DFT results

1. Cs2IrS2 (Immm, #71): r²SCAN+rVV10 formation energy -0.9 eV atom⁻¹